Simulation summary

formula, space group, system, method, theoretical band gap [eV]
pyrite-type MgTe2, Pa-3, -, PBEsol, 0.99
SrCaPt6Al4, P6/mmm, on the lattice of SrCaPt6Ga4, HSE06, 0.00
K2LiAg3V2O8, P-4, -, LC-ωPBE, 8.53
CGe5Si8, "R3m, rhombohedral", -2% isotropic strain within the (0001) plane, r2SCAN, 0.00
ordered Ta0.5Nb0.5Pd3, "P-6m2, hexagonal", +2% isotropic strain within the (11-20) plane, HSEsol+SOC, 0.00
CGeZr2, "P6_3/mmc, hexagonal", at the lattice parameters of Zr2PbC, WC, 0.00
HInO, "P-1, triclinic", -, r²SCANh, 1.19
Hf2VTiO8, C222, -, LDA, 0.00
Tl5AgO2Te, P4/mmm, -, GAM, 0.00
Au2CuGa4, "C2/m, monoclinic", at 1 GPa, WC, 0.00
Ta2WSiC4, P3m1, +0.75% biaxial strain in the (0001) plane, PBEsol, 0.00
KLuO2, "P6_3/mmc, hexagonal", at 10 GPa, HSE06, 5.69
AsNb3P3Ta, "Cm, monoclinic", at 10 GPa, rSCAN, 0.00
As4BeGeSiZn, "P1, triclinic", -, Hartree-Fock, 6.83
CuIn3Sb2Se2, P-4m2, -, PBEsol, 0.00
Pd3Sn, "Fm-3m, cubic", -, optB88-vdW, 0.00